First-principles data

* CH$_{2}$N(a) → HCN(a) + H(a) on the Ru(0001) facet: rev-vdW-DF2 r(C···H) of the scissile bond in the transition structure 1.48 angstrom, ν‡ (magnitude of the imaginary frequency, fixed slab) 749 cm^-1, net QTAIM charge on the adsorbate in the transition state -0.69 e, E$_{ZPE}$(TS) − E$_{ZPE}$(IS) -0.17 eV
* elementary step cyclo[C(CHCH$_{3}$)CHCHCHCHCH]* + O* -> cyclo[C(CHCH$_{2}$)CHCHCHCHCH]* + OH* on the Mo(110) surface: rev-vdW-DF2 r(C···H) of the scissile bond in the transition structure 1.61 angstrom, TS H···O distance (bond formation) 1.20 angstrom, ν‡ (magnitude of the imaginary frequency, fixed slab) 1224 cm^-1, net QTAIM charge on the adsorbate in the transition state -2.15 e, E$_{ZPE}$(TS) − E$_{ZPE}$(IS) -0.14 eV
* reaction CH$_{3}$C(O)O* + O* → CH$_{2}$C(O)O* + OH* on the Ir(111) surface: rev-vdW-DF2 r(C···H) of the scissile bond in the transition structure 2.17 angstrom, TS H···O distance (bond formation) 1.00 angstrom, ν‡ (magnitude of the imaginary frequency, fixed slab) 69 cm^-1, net QTAIM charge on the adsorbate in the transition state -1.20 e, E$_{ZPE}$(TS) − E$_{ZPE}$(IS) -0.08 eV
* reaction W(CH$_{3}$)* + O* → W(CH$_{2}$)* + OH* on the W(110) surface: rev-vdW-DF2 r(C···H) of the scissile bond in the transition structure 1.67 angstrom, TS H···O distance (bond formation) 1.16 angstrom, ν‡ (magnitude of the imaginary frequency, fixed slab) 1078 cm^-1, net QTAIM charge on the adsorbate in the transition state -1.24 e, E$_{ZPE}$(TS) − E$_{ZPE}$(IS) -0.13 eV
* dissociation of adsorbed CH$_{4}$ into CH$_{3}$* and H* on Si-terminated C54 TiSi$_{2}$(111): rev-vdW-DF2 r(C···H) of the scissile bond in the transition structure 1.81 angstrom, ν‡ (magnitude of the imaginary frequency, fixed slab) 276 cm^-1, net QTAIM charge on the adsorbate in the transition state -0.74 e, E$_{ZPE}$(TS) − E$_{ZPE}$(IS) -0.11 eV
* cyclo[CCCH$_{2}$CH$_{2}$CHCHCHCH$_{2}$]* + * → cyclo[CCCH$_{2}$CH$_{2}$CCHCHCH$_{2}$]* + H* over Rh(211): rev-vdW-DF2 r(C···H) of the scissile bond in the transition structure 1.62 angstrom, ν‡ (magnitude of the imaginary frequency, fixed slab) 812 cm^-1, net QTAIM charge on the adsorbate in the transition state -0.55 e, E$_{ZPE}$(TS) − E$_{ZPE}$(IS) -0.24 eV
* reaction CoCp(CO)2* + O* → Co(cyclo[CCHCHCHCH])(CO)2* + OH* on Co(0001): rev-vdW-DF2 r(C···H) of the scissile bond in the transition structure 1.51 angstrom, TS H···O distance (bond formation) 1.20 angstrom, ν‡ (magnitude of the imaginary frequency, fixed slab) 1412 cm^-1, net QTAIM charge on the adsorbate in the transition state -1.86 e, E$_{ZPE}$(TS) − E$_{ZPE}$(IS) -0.20 eV
* H elimination from cyclo[CH$_{2}$CH$_{2}$CH$_{2}$CH$_{2}$CH$_{2}$CH$_{2}$CH$_{2}$CH$_{2}$]* to give cyclo[CH$_{2}$CH$_{2}$CH$_{2}$CH$_{2}$CH$_{2}$CH$_{2}$CH$_{2}$CH]* + H* on the Si-terminated (011) face of PtSi (b < a < c): rev-vdW-DF2 r(C···H) of the scissile bond in the transition structure 1.50 angstrom, ν‡ (magnitude of the imaginary frequency, fixed slab) 1196 cm^-1, net QTAIM charge on the adsorbate in the transition state -0.25 e, E$_{ZPE}$(TS) − E$_{ZPE}$(IS) -0.15 eV
* the reaction CH3NCCH2* + O* → CH2CNCH2* + OH* on Cu(111): rev-vdW-DF2 r(C···H) of the scissile bond in the transition structure 1.37 angstrom, TS H···O distance (bond formation) 1.26 angstrom, ν‡ (magnitude of the imaginary frequency, fixed slab) 1475 cm^-1, net QTAIM charge on the adsorbate in the transition state -1.25 e, E$_{ZPE}$(TS) − E$_{ZPE}$(IS) -0.14 eV
* the reaction CH2* → CH* + H* on Co/Si-terminated CoSi(100): rev-vdW-DF2 r(C···H) of the scissile bond in the transition structure 1.73 angstrom, ν‡ (magnitude of the imaginary frequency, fixed slab) 559 cm^-1, net QTAIM charge on the adsorbate in the transition state -1.04 e, E$_{ZPE}$(TS) − E$_{ZPE}$(IS) -0.13 eV
* the reaction tmeda* → CH3N(CH2)CH2CH2N(CH3)CH3* + H* on Si-terminated CoSi2(111), tmeda: tetramethylethylenediamine: rev-vdW-DF2 r(C···H) of the scissile bond in the transition structure 1.49 angstrom, ν‡ (magnitude of the imaginary frequency, fixed slab) 928 cm^-1, net QTAIM charge on the adsorbate in the transition state -0.31 e, E$_{ZPE}$(TS) − E$_{ZPE}$(IS) -0.16 eV